First-principles data

At the B2GP-PLYP-D3(BJ)//ωB97X-D3(BJ) level, the gas-phase dissociative electron attachment e⁻ + CuCl(CNMe) → CuCl + CNMe⁻ (as loosely held pieces) (CNMe: methyl isocyanide) (remark: not checked against measurements) shows a thermochemical reaction threshold ΔE(0 K) of 2.60 eV.
At the CCSD(T)//ωB97X-D3(BJ) level, the gas-phase dissociative electron attachment e⁻ + Al(SiMe3)Cl → Al(SiMe3) + Cl⁻ (remark: not checked against measurements) shows a thermochemical reaction threshold ΔE(0 K) of 0.43 eV.
According to CCSD(T)//ωB97X-D3(BJ), the gas-phase dissociative ionization e⁻ + IrO2H2 → IrO2H + H⁺ + 2 e⁻ (remark: not checked against measurements; some of this molecule's thresholds have a large triples correction) has a thermochemical reaction threshold ΔE(0 K) of 15.28 eV.
According to r²SCAN-D4//ωB97X-D3(BJ), the MoF$_{4}$(NCO)⁺ + F + 2e⁻ channel in electron ionization of gaseous MoF$_{5}$(NCO) (remark: not checked against measurements) has a thermochemical reaction threshold ΔE(0 K) of 13.05 eV.